Simulation summary

We ran DFT-HSE06 on SbOBr (P4/nmm) and found that its calculated band gap is 2.30 eV.

When the (100) surface of Y2Si3N4O3 (P-421m) (11.5 Å film) is calculated with WC, the calculated band gap is 1.62 eV.